[HSE06] wurtzite AlN [P6_3mc], Re substituting for Al, total spin moment of 1 μB in the +1 charge state and 0 μB in the 0 charge state: mass-weighted displacement ΔQ between charge states +1 and 0 = 1.88 amu^½ Å, largest atomic displacement between the +1 and 0 charge states = 0.12 Å
[HSE06+D3(BJ)] an S vacancy near the interface of amorphous Al2O3 on monolayer MoS2, 1.5 Å into the monolayer MoS2 from interface 2, at a site bonded to 3 Mo (remark: one site in one model; this method missed its lab check): mass-weighted displacement ΔQ between charge states +1 and 0 = 2.1 amu^½ Å
[HSE06] near-interfacial N_i defect in a SiO2/Si3N4 stack, depth of 5.9 Å in amorphous Si3N4 from interface 1, 3 Si neighbor(s) in charge state +1, 3 Si neighbor(s) in charge state -1 (remark: one site in one model; the glass itself may hold the carrier; the defect moves or rebonds away from this site; this method missed its lab check; includes rebonding): mass-weighted displacement ΔQ between charge states +1 and 0 = 6.0 amu^½ Å
[HISS] A-type La2O3, vanadium substituting for La, total spin moment of 1 μB in the +3 charge state and 0 μB in the +2 charge state: mass-weighted displacement ΔQ between charge states +3 and +2 = 3.63 amu^½ Å, largest atomic displacement between the +3 and +2 charge states = 0.25 Å
[DD-r²SCAN] rhombohedral LaAlO3 [R-3c], vacancy of Al, net spin 3 μB at charge +2 and 2 μB at charge +1 (remark: the same atoms are lower as another defect; the spin is unsure): mass-weighted displacement ΔQ between charge states +2 and +1 = 3.73 amu^½ Å, largest atomic displacement between the +2 and +1 charge states = 0.28 Å
[HISS] 4H-SiC [P63mc], Mg on Si's site next to a vacancy of Si, on the hexagonal site of Si and the quasi-cubic site of Si, net spin 2 μB at charge -2 and 3 μB at charge -3 (remark: the same atoms are lower as another defect; the spin is unsure; may be a broken-symmetry spin state; the pair isn't bound at some charges): mass-weighted displacement ΔQ between charge states -2 and -3 = 0.74 amu^½ Å, largest atomic displacement between the -2 and -3 charge states = 0.08 Å
[DD-r²SCAN] beta-Ga2O3 [C2/m], Zr on Ga's site next to a vacancy of Ga, on the Ga site with 4 O neighbours at a mean 1.84 Å and the Ga site with 4 O neighbours at a mean 1.84 Å, net spin 1 μB at charge -1 and 0 μB at charge -2, in a metastable form at charge -1 (remark: it has rearranged away from the named sites; one charge is never the lowest (negative U)): mass-weighted displacement ΔQ between charge states -1 and -2 = 2.71 amu^½ Å, largest atomic displacement between the -1 and -2 charge states = 0.15 Å
[r2SCAN] alpha-Al2O3 [R-3c], C on Al's site, net spin 1 μB at charge +2 and 0 μB at charge +1: mass-weighted displacement ΔQ between charge states +2 and +1 = 1.20 amu^½ Å, largest atomic displacement between the +2 and +1 charge states = 0.11 Å
[HSE06] interstitial-type O defect near the boundary of non-crystalline Al2O3 on non-crystalline InGaZnO4, 1.5 Å into the amorphous InGaZnO4 from interface 2, bonded to 1 In + 2 O at charge +2, bonded to 1 Al + 1 Ga + 1 In + 1 Zn at charge -2 (remark: one site in one model; the glass itself may hold the carrier; not converged with the cell's size; this method missed its lab check; includes rebonding): mass-weighted displacement ΔQ between charge states +2 and +1 = 11.1 amu^½ Å
[HISS] alpha-GaN, Ta interstitial defect, total spin moment of 1 μB in the +2 charge state and 0 μB in the +1 charge state, with a metastable structure in the +2 charge state (remark: the same atoms are lower as another defect): mass-weighted displacement ΔQ between charge states +2 and +1 = 6.76 amu^½ Å, largest atomic displacement between the +2 and +1 charge states = 0.43 Å
[HISS] α-quartz SiO2 [P3221], Zr on Si's site next to a vacancy of O, net spin 0 μB at charge +2 and 1 μB at charge +1, in a metastable form at charge +1 (remark: it has rearranged away from the named sites; one charge is never the lowest (negative U); an unsure charge correction): mass-weighted displacement ΔQ between charge states +2 and +1 = 17.70 amu^½ Å, largest atomic displacement between the +2 and +1 charge states = 1.76 Å
[r2SCAN] zinc-blende GaAs [F-43m], Zn on Ga's site next to a vacancy of As, net spin 1 μB at charge +1 and 0 μB at charge 0, in a metastable form at charge 0 (remark: one charge is never the lowest (negative U); one charge would lose its carrier to a band): mass-weighted displacement ΔQ between charge states +1 and 0 = 8.87 amu^½ Å, largest atomic displacement between the +1 and 0 charge states = 0.78 Å
[DD-r²SCAN] zinc-blende SiGe, B-vacancy pair (B_Ge–V_Ge), chemically ordered alloy, total spin moment of 1 μ_B in the 0 charge state and 0 μ_B in the -1 charge state (remark: the same atoms are lower as another defect; the spin is unsure): mass-weighted displacement ΔQ between charge states 0 and -1 = 4.39 amu^½ Å, largest atomic displacement between the 0 and -1 charge states = 0.42 Å
[r2SCAN] β-Si3N4 [P63/m], interstitial Ta, net spin 3 μB at charge +2 and 2 μB at charge +1: mass-weighted displacement ΔQ between charge states +2 and +1 = 1.02 amu^½ Å, largest atomic displacement between the +2 and +1 charge states = 0.09 Å
[r2SCAN] tetragonal SrTiO3, Cr substituting for Ti, total spin moment of 0 μB in the +2 charge state and 1 μB in the +1 charge state (remark: the same atoms are lower as another defect; depends on the cell's size; may include a distortion of the host itself): mass-weighted displacement ΔQ between charge states +2 and +1 = 2.27 amu^½ Å, largest atomic displacement between the +2 and +1 charge states = 0.11 Å
[HSE06] O interstitial near the SiO2/4H-SiC(11-20) interface, depth of 0.6 Å in amorphous SiO2 from interface 1, 2 Si neighbor(s) in charge state +2, 2 Si neighbor(s) in charge state -2 (remark: one site in one model; a metastable level; its rebonding leaves an atom further out short of a bond; the defect moves or rebonds away from this site; its depth differs with its charge; this method missed its lab check; includes rebonding): mass-weighted displacement ΔQ between charge states 0 and -1 = 23.0 amu^½ Å
[HSE06] Hf-site In near the a-HfO2/a-In2O3 interface, distance to interface 1 = 0.4 Å, in a-HfO2, O coordination number 6 (remark: one site in one model; a metastable level; involves a charge at which the stack's own anions bond to each other; this method missed its lab check; includes rebonding): mass-weighted displacement ΔQ between charge states +1 and 0 = 13.5 amu^½ Å
[HISS] wurtzite BeO [P63mc], vacancy of O, net spin 1 μB at charge -3 and 0 μB at charge -4, in a metastable form at charge -3 (remark: one charge is never the lowest (negative U); the same atoms are lower as another defect; an unsure charge correction): mass-weighted displacement ΔQ between charge states -3 and -4 = 2.59 amu^½ Å, largest atomic displacement between the -3 and -4 charge states = 0.72 Å
[HSE06] interstitial-type O defect near the boundary of non-crystalline HfO2 on non-crystalline InGaZnO4, 5.9 Å inside amorphous InGaZnO4 from interface 2, coordinated by 1 In, 1 O and 1 Zn in the 0 charge state and by 1 Ga, 1 In and 1 Zn in the -2 state (remark: one site in one model; the glass itself may hold the carrier; its depth differs with its charge; this method missed its lab check; includes rebonding): mass-weighted displacement ΔQ between charge states 0 and -2 = 18.9 amu^½ Å
[HISS] HfZrO4 [Pc], vacancy of Hf, net spin 0 μB at charge 0 and 1 μB at charge -1 (remark: the same atoms are lower as another defect): mass-weighted displacement ΔQ between charge states 0 and -1 = 6.02 amu^½ Å, largest atomic displacement between the 0 and -1 charge states = 1.02 Å
[HSE06] interstitial-type O defect near the boundary of non-crystalline Al2O3 on non-crystalline InGa3Zn2O8, inside the amorphous Al2O3 film, 2.4 Å off interface 1, 0 state bonded to 3 aluminum and 1 oxygen, -2 state bonded to 4 aluminum (remark: one site in one model; a metastable level; this method missed its lab check; includes rebonding): mass-weighted displacement ΔQ between charge states -1 and -2 = 10.9 amu^½ Å
[HSE06] Si-site Ga near the a-SiO2/a-InGaZnO4 interface, distance to interface 1 = 1.3 Å, in a-SiO2, O coordination number 4 (remark: one site in one model; involves a charge at which the stack's own anions bond to each other; this method missed its lab check; includes rebonding): mass-weighted displacement ΔQ between charge states +1 and -1 = 17.3 amu^½ Å
[DD-r²SCAN] hafnon (HfSiO4), Zn substituting for Hf, total spin moment of 1 μB in the +1 charge state and 0 μB in the 0 charge state (remark: the same atoms are lower as another defect): mass-weighted displacement ΔQ between charge states +1 and 0 = 3.42 amu^½ Å, largest atomic displacement between the +1 and 0 charge states = 0.24 Å
[r2SCAN] diamond cubic Si [Fd-3m], Ge-N pair (Ge_Si–N_i), total spin moment of 1 μB in the 0 charge state and 0 μB in the -1 charge state, with a metastable structure in the 0 charge state: mass-weighted displacement ΔQ between charge states 0 and -1 = 1.98 amu^½ Å, largest atomic displacement between the 0 and -1 charge states = 0.38 Å
[DD-r²SCAN] diamond-cubic Ge [Fd-3m], Ga on Ge's site next to S on Ge's site, net spin 1 μB at charge 0 and 0 μB at charge -1 (remark: it has rearranged away from the named sites): mass-weighted displacement ΔQ between charge states 0 and -1 = 6.15 amu^½ Å, largest atomic displacement between the 0 and -1 charge states = 0.75 Å
[DD-r²SCAN] sphalerite ZnSe, Ge substituting for Zn, total spin moment of 0 μB in the +2 charge state and 1 μB in the +1 charge state: mass-weighted displacement ΔQ between charge states +2 and +1 = 3.24 amu^½ Å, largest atomic displacement between the +2 and +1 charge states = 0.15 Å
[HSE06] O vacancy near the o-Hf0.5Zr0.5O2(100)/a-Al2O3 interface, 2.1 Å into the orthorhombic Hf0.5Zr0.5O2 layer from interface 1, coordinated by 2 Hf plus 1 Zr (remark: one site in one model; this method missed its lab check; includes rebonding): mass-weighted displacement ΔQ between charge states 0 and -2 = 6.9 amu^½ Å
[r2SCAN] wurtzite ZnO [P6_3mc], Ag-vacancy pair (Ag_Zn–V_O), total spin moment of 1 μB in the 0 charge state and 0 μB in the -1 charge state (remark: one charge is never the lowest (negative U)): mass-weighted displacement ΔQ between charge states 0 and -1 = 3.11 amu^½ Å, largest atomic displacement between the 0 and -1 charge states = 0.20 Å
[r2SCAN] rutile SnO2 [P4_2/mnm], Ni substituting for Sn, total spin moment of 0 μB in the 0 charge state and 1 μB in the -1 charge state, with a metastable structure in the -1 charge state: mass-weighted displacement ΔQ between charge states 0 and -1 = 1.42 amu^½ Å, largest atomic displacement between the 0 and -1 charge states = 0.10 Å
[HSE06] monoclinic HfO2 [P2_1/c], Ba-vacancy pair (Ba_Hf–V_O), at the O site with 3 Hf neighbors (average distance 2.08 Å), spin moment 1 μB in the -1 charge state and 0 μB in the -2 charge state: mass-weighted displacement ΔQ between charge states -1 and -2 = 2.95 amu^½ Å, largest atomic displacement between the -1 and -2 charge states = 0.16 Å
[HISS] cubic GaP, Pt substituting for Ga, total spin moment of 1 μB in the 0 charge state and 0 μB in the -1 charge state (remark: the spin is unsure): mass-weighted displacement ΔQ between charge states 0 and -1 = 3.24 amu^½ Å, largest atomic displacement between the 0 and -1 charge states = 0.17 Å
[DD-r²SCAN] BN [F-43m], vacancy on the B sublattice, total spin moment of 1 μB in the -2 charge state and 0 μB in the -3 charge state: mass-weighted displacement ΔQ between charge states -2 and -3 = 0.54 amu^½ Å, largest atomic displacement between the -2 and -3 charge states = 0.07 Å